Simulation summary

Task: estimate the HISS result for interstitial H near the interface of amorphous Al2O3 on β-Ga2O3(-201) (site in a-Al2O3 at 1.1 Å from interface no. 2, bound to 1 O in the +1 state and to 1 Ga in the -1 state) (remark: one site in one model; shallow levels aren't counted).
Answer: stable charge with the Fermi level at the VBM of β-Ga2O3 1 e and stable charge with the Fermi level at the CBM of β-Ga2O3 -1 e